Computed values

Compound & Space group & Case & Theory & Mean bond length at the Mo site for 12-fold coordination [Å] \\
\hline
FeMoCo3Pt3 & Pmm2 & 2 + 2 superlattice & DFT-PBE & 2.672 \\